compound	symmetry	case	method	electronic density of states at the Fermi energy, N(E_F) [states/(eV atom)]
HfN	Fm-3m	free-standing 0.39 nm thick (111) film, 3 atomic layers, both faces Hf-terminated	RPBE on rescaled r2SCAN geometries	0.636